Calculated properties

Task: estimate the r2SCAN result for bismuth dissolved at low concentration in Ni15Si24Bi [P3m1, trigonal] (remark: with the Bi on Si).
Answer: heat of solution of the dopant 1.84 eV, heat of solution of the dopant at saturation 1.84 eV, change of volume by one atom of the dopant 13.7 Å³ and binding energy of the dopant with a vacancy 0.58 eV

Task: estimate the r2SCAN result for copper dissolved at low concentration in Ni15CuSi24 [P3m1, trigonal].
Answer: heat of solution of the dopant 0.37 eV, heat of solution of the dopant at saturation 0.45 eV, change of volume by one atom of the dopant 2.6 Å³ and binding energy of the dopant with a vacancy -0.06 eV

Q: What does r2SCAN give for a dilute P solute in Mo24Si7P [Im-3]?
A: The heat of solution of the dopant is -0.77 eV, the heat of solution of the dopant at saturation is 0.65 eV, the change of volume by one atom of the dopant is -1.2 Å³ and the binding energy of the dopant with a vacancy is 0.35 eV.

Task: estimate the r2SCAN result for tungsten dissolved at low concentration in WAl31 [Pm-3m, cubic].
Answer: heat of solution of the dopant -0.33 eV, heat of solution of the dopant at saturation 0.75 eV, change of volume by one atom of the dopant -3.1 Å³ and binding energy of the dopant with a vacancy -0.28 eV

Task: estimate the r2SCAN result for a dilute Zr solute in ZrV47N24 [Cm].
Answer: heat of solution of the dopant 0.03 eV, heat of solution of the dopant at saturation 1.26 eV, change of volume by one atom of the dopant 8.1 Å³ and binding energy of the dopant with a vacancy 0.29 eV

Task: estimate the r2SCAN result for zirconium dissolved at low concentration in Sc7ZrB16 [P6/mmm, hexagonal].
Answer: heat of solution of the dopant -3.12 eV, heat of solution of the dopant at saturation 0.08 eV and change of volume by one atom of the dopant 0.8 Å³

Q: What does r2SCAN give for strontium dissolved at low concentration in SrTi7Al24 [P4/mmm, tetragonal]?
A: The heat of solution of the dopant is 2.30 eV, the heat of solution of the dopant at saturation is 3.40 eV and the change of volume by one atom of the dopant is 22.8 Å³.

Task: estimate the r2SCAN result for a dilute Pd solute in PdV47N24 [Cm].
Answer: heat of solution of the dopant 2.43 eV, heat of solution of the dopant at saturation 2.62 eV, change of volume by one atom of the dopant 3.9 Å³ and binding energy of the dopant with a vacancy 1.70 eV